Simulation summary

non-crystalline SiO2 with 4.1 surface OH groups per square nanometer, reaction O-H* + Ru(tmm)(CO)3 → O-Ru(CO)3(tmm·H)* (Ru(tmm)(CO)3 = tricarbonyl(trimethylenemethane)ruthenium) at a full inhibitor layer of 2,2,6,6-tetramethyl-3,5-heptanedione (enol) (bound by Hthd + OH* → C11H19O2* + H2O; 1.4 per nm²), less one molecule per cell,, 1.45 nm² supercell | r2SCAN+rVV10 (remark: one patch of a glass that a learned potential made; the slab has a lower form) | Bader atomic charge of the O atom taking part in the reaction, at the transition state: -1.52 e | Bader atomic charge of the H atom taking part in the reaction, at the transition state: 0.27 e | Bader atomic charge of the Ru atom taking part in the reaction, at the transition state: 0.96 e | Bader atomic charge of the C atom taking part in the reaction, at the transition state: -0.20 e